At the r2SCAN ΔSCF level, the In–O complex (In_{Si}–Oᵢ) in diamond cubic silicon (charge +1, atom: O with 2 Si at 1.64 to 1.68 Å, part of the defect) (remark: such values missed their lab check; one k-point can split like atoms by about 0.3 eV) shows an initial-state part of the O 1s shift (relative to interstitial O at charge 0) of 1.18 eV.

According to RPBE on r2SCAN geometries, an extra Ti atom in amorphous Ta50Si20N30 (relaxed from the largest voids, mean over sites) (remark: the same calculation in r2SCAN missed its lab check; a learned potential made the glass; other atoms move most in some hops; single hops understate the barrier to diffusion) has a barrier of the easiest single hop of 1.86 eV and a solution energy at the easiest hop's saddle (against bulk Ti) of 0.88 eV.